r2SCAN molecular dynamics gives a recoiling C atom in SiC (P63mc) (4H polytype, on one of the polytype's inequivalent sites, bonded to 4 Si, 192-atom cell at 0 K, kicked about 3° off the line of one of its bonds, towards that neighbour, 3° from pointing at a bonded neighbour, 68° from the c axis, on a line that passes 0.1 Å from the Si atom 1.9 Å ahead, one trajectory after a recoil of 42.8 eV) a distance of the primary knock-on atom (PKA) from its initial position at 272.76 fs of 0.16 angstrom. r2SCAN molecular dynamics predicts that a lattice Si atom given an initial recoil energy in Si3N4 (trisilicon tetranitride) (β-Si3N4 structure, PKA coordinated by 4 N, 182-atom supercell, 0 K, recoil direction [-0.23 -0.31 0.54 1], 41° from the direction to a bonded neighbor, impact parameter 0.8 Å with the N atom 3.8 Å ahead, single trajectory at a PKA energy of 56.3 eV) has a distance of the primary knock-on atom (PKA) from its initial position at 3.44 fs of 0.66 angstrom, a distance of the primary knock-on atom (PKA) from its initial position at 5.21 fs of 0.97 angstrom, a distance of the primary knock-on atom (PKA) from its initial position at 7.74 fs of 1.40 angstrom, a distance of the primary knock-on atom (PKA) from its initial position at 11.11 fs of 1.92 angstrom, a distance of the primary knock-on atom (PKA) from its initial position at 16.32 fs of 2.60 angstrom and a distance of the primary knock-on atom (PKA) from its initial position at 25.23 fs of 3.08 angstrom.